DFT results

Mo5RuPtAl in Pmm2, Ni_Pt, substituted fraction x = 1/4 | HSE12s | DOS within ~0.4 eV of EF 0.455 states/eV per atom
SrScSb in P4/nmm | HISS | DOS within ~0.4 eV of EF 0.428 states/eV per atom
V4PdS8 in I-4m2, neutral Vac_S (4-fold site), supercell of 26 atoms | BEEF-vdW | DOS within ~0.4 eV of EF 0.664 states/eV per atom | spin polarisation of the electronic states near the Fermi level 13.95 % | M_tot per cell 9.791 μB | maximum local spin moment 1.366 μB
Ti4CoBi2 in C2/c, neutral Co vacancy, 28-atom cell | BEEF-vdW | DOS within ~0.4 eV of EF 1.145 states/eV per atom
Mo15Si2Sb10 in Cm, pair arrangement: intermediate | hybrid DFT (HSE06) | DOS within ~0.4 eV of EF 0.387 states/eV per atom
SnSi4CGe4 in I-4m2 | GFN1-xTB (tight binding) | DOS within ~0.4 eV of EF 0.094 states/eV per atom
Y3ZrO in R-3m, W_Zr, substituted fraction x = 1/7 | optB88-vdW | DOS within ~0.4 eV of EF 1.086 states/eV per atom
BaPd3Ga4 in P4/mmm | DFT (PBEsol) | DOS within ~0.4 eV of EF 0.463 states/eV per atom